Experimentally, Sm3CuSiS7 (P63) has a density of 5.143 g/cm³ (hexagonal, calculated from X-ray cell).
Q: What does r2SCAN+rVV10 give for Sm$_3$CuSiS$_7$ (P6$_3$, no. 173)?
A: The mass density is 5.13 g/cm^3 and the decomposition energy (negative if stable) is -62 meV/atom.

Q: What does r2SCAN+rVV10 give for Sc$_2$TaCo$_3$ (Cmmm, no. 65)?
A: The mass density is 8.27 g/cm^3, the decomposition energy (negative if stable) is -10 meV/atom, the atomization energy per atom is 5.59 eV/atom and the density of states at the Fermi level is 0.33 per eV per atom.

Q: What does r²SCAN give for Cu$_2$ZnSiSe$_2$S$_2$ (P1, no. 1)?
A: The mass density is 4.72 g/cm^3, the decomposition energy (negative if stable) is 5 meV/atom and the atomization energy per atom is 3.69 eV/atom.

Q: What does r²SCAN give for Fe$_3$Ir (Fm$\bar{3}$m, no. 225)?
A: The mass density is 11.77 g/cm^3, the decomposition energy (negative if stable) is 7 meV/atom, the atomization energy per atom is 5.43 eV/atom and the density of states at the Fermi level is 0.29 per eV per atom.

Task: estimate the r²SCAN result for Al2CS (I-42d).
Answer: mass density 2.67 g/cm^3, decomposition energy (negative if stable) -23 meV/atom and atomization energy per atom 5.16 eV/atom

Task: estimate the r2SCAN+U result for CaHoV$_2$O$_6$ (P2$_1$, no. 4).
Answer: mass density 6.11 g/cm^3 and decomposition energy (negative if stable) -11 meV/atom

Task: estimate the r²SCAN result for Sr3CaO4 (Cmmm).
Answer: mass density 4.66 g/cm^3, decomposition energy (negative if stable) 27 meV/atom and atomization energy per atom 5.36 eV/atom

Task: estimate the r2SCAN+rVV10 result for Hg$_3$BeSe$_4$ (I$\bar{4}$2m, no. 121).
Answer: mass density 7.59 g/cm^3, decomposition energy (negative if stable) 38 meV/atom and atomization energy per atom 2.50 eV/atom

Q: What does r²SCAN give for Th$_5$Pd$_2$ (C2/c, no. 15)?
A: The mass density is 11.34 g/cm^3, the decomposition energy (negative if stable) is 55 meV/atom, the atomization energy per atom is 5.80 eV/atom and the density of states at the Fermi level is 1.10 per eV per atom.

Q: What does r2SCAN+rVV10 give for BaAgTeF (P4/nmm, no. 129)?
A: The mass density is 6.63 g/cm^3, the decomposition energy (negative if stable) is -56 meV/atom and the atomization energy per atom is 4.39 eV/atom.

Task: estimate the OFR2 result for ThMn2Co3 (P6/mmm).
Answer: mass density 10.08 g/cm^3 and density of states at the Fermi level 0.88 per eV per atom

Task: estimate the r2SCAN+rVV10 result for La$_4$Bi$_2$Te (I$\bar{4}$2d, no. 122).
Answer: mass density 7.88 g/cm^3, decomposition energy (negative if stable) 47 meV/atom, atomization energy per atom 4.77 eV/atom and density of states at the Fermi level 0.99 per eV per atom

Task: estimate the r²SCAN result for MoFe$_2$ Laves phase.
Answer: mass density 8.81 g/cm^3, decomposition energy (negative if stable) 141 meV/atom, atomization energy per atom 4.85 eV/atom and density of states at the Fermi level 0.70 per eV per atom

Task: estimate the r2SCAN+rVV10 result for AgCd3Cl8 (C2/m).
Answer: mass density 4.16 g/cm^3, decomposition energy (negative if stable) 18 meV/atom and atomization energy per atom 2.64 eV/atom

Q: What does r²SCAN give for HfSi$_2$O$_6$ (C2/c, no. 15)?
A: The mass density is 4.82 g/cm^3, the decomposition energy (negative if stable) is 50 meV/atom and the atomization energy per atom is 6.90 eV/atom.

Task: estimate the r²SCAN result for Sr$_7$Bi$_3$O$_2$ (I4/mmm, no. 139).
Answer: mass density 5.82 g/cm^3, decomposition energy (negative if stable) 59 meV/atom, atomization energy per atom 3.78 eV/atom and density of states at the Fermi level 0.34 per eV per atom

Q: What does r²SCAN give for ThPtSn (F-43m)?
A: The mass density is 11.55 g/cm^3, the decomposition energy (negative if stable) is -110 meV/atom and the atomization energy per atom is 6.14 eV/atom.

Task: estimate the r²SCAN result for BiZr$_2$O$_2$ (I4/mmm, no. 139).
Answer: mass density 8.63 g/cm^3, decomposition energy (negative if stable) 67 meV/atom, atomization energy per atom 6.24 eV/atom and density of states at the Fermi level 0.30 per eV per atom

Q: What does r²SCAN give for Tm$_2$Al$_3$ (Fdd2, no. 43)?
A: The mass density is 6.47 g/cm^3, the decomposition energy (negative if stable) is 54 meV/atom and the density of states at the Fermi level is 0.66 per eV per atom.

Task: estimate the r²SCAN result for WZnAl2 (I4/mmm).
Answer: mass density 8.63 g/cm^3, decomposition energy (negative if stable) -17 meV/atom, atomization energy per atom 4.31 eV/atom and density of states at the Fermi level 0.07 per eV per atom

Q: What does r²SCAN give for TlSe-type TlInS2 (I4/mcm)?
A: The mass density is 6.09 g/cm^3, the decomposition energy (negative if stable) is 18 meV/atom and the atomization energy per atom is 3.28 eV/atom.

In the lab, Ag3Sn (Pmmn) shows a density of 9.93 g/cm³ (Cu3Ti type (oP8)).
Task: estimate the r²SCAN result for ε-Ag$_3$Sn (Pmmn, no. 59).
Answer: mass density 9.76 g/cm^3, decomposition energy (negative if stable) 19 meV/atom, atomization energy per atom 2.95 eV/atom and density of states at the Fermi level 0.26 per eV per atom

Q: What does r²SCAN give for LaPd$_2$Ga$_3$ (P6/mmm, no. 191)?
A: The mass density is 8.47 g/cm^3, the decomposition energy (negative if stable) is 19 meV/atom, the atomization energy per atom is 4.24 eV/atom and the density of states at the Fermi level is 0.38 per eV per atom.

Task: estimate the r²SCAN result for ZrMoMn (Imma, no. 74).
Answer: mass density 7.90 g/cm^3, decomposition energy (negative if stable) 43 meV/atom, atomization energy per atom 4.95 eV/atom and density of states at the Fermi level 0.69 per eV per atom

Task: estimate the r2SCAN+U result for Dy$_2$VO$_5$ (P2$_1$/c, no. 14).
Answer: mass density 7.05 g/cm^3 and decomposition energy (negative if stable) 41 meV/atom

Q: What does r2SCAN+U give for LiCrMo2O8 (P-1)?
A: The mass density is 4.03 g/cm^3 and the decomposition energy (negative if stable) is 0 meV/atom.

Task: estimate the r²SCAN result for Y2GaTe (Cmcm).
Answer: mass density 5.87 g/cm^3, decomposition energy (negative if stable) 8 meV/atom, atomization energy per atom 4.53 eV/atom and density of states at the Fermi level 0.59 per eV per atom

Q: What does r²SCAN give for Zn$_2$AlO$_2$N (Cmc2$_1$, no. 36)?
A: The mass density is 4.99 g/cm^3, the decomposition energy (negative if stable) is 11 meV/atom and the atomization energy per atom is 4.51 eV/atom.

Q: What does r²SCAN give for Li$_2$SnN$_2$ (P$\bar{3}$m1, no. 164)?
A: The mass density is 5.34 g/cm^3, the decomposition energy (negative if stable) is -65 meV/atom and the atomization energy per atom is 3.57 eV/atom.

Task: estimate the r²SCAN result for ZrGeSi (C2/c, no. 15).
Answer: mass density 6.13 g/cm^3, decomposition energy (negative if stable) 136 meV/atom, atomization energy per atom 5.26 eV/atom and density of states at the Fermi level 0.32 per eV per atom

In the lab, Na2Te (Fm-3m) shows a density of 2.9 g/cm³ and a cohesive energy of 2.52 eV per atom (heats of formation).
Q: What does r²SCAN give for antifluorite Na$_2$Te?
A: The mass density is 2.99 g/cm^3, the decomposition energy (negative if stable) is -217 meV/atom and the atomization energy per atom is 2.60 eV/atom.

Q: What does r2SCAN+rVV10 give for HgCd3S4 (P-43m)?
A: The mass density is 5.50 g/cm^3, the decomposition energy (negative if stable) is 15 meV/atom and the atomization energy per atom is 2.75 eV/atom.